Computed values

In<sub>3</sub>AuP<sub>4</sub> (#121) by PET-OMAD-S (machine-learned potential) -> average volume per atom 24 A^3/atom
ZrTiSi (#46) by r2SCAN -> computed band gap 0.0 eV